DFT results

Calculations on Mn2CoCsO6 (space group C2/m) with r2SCAN+U yield a formation energy of -1.8 eV/atom.